Computed values

In3Ga2As4Sb (R3m, rhombohedral) | PET-OMAD-S (machine-learned potential) (remark: without LO-TO splitting) | highest zone-center phonon frequency: 248 cm⁻¹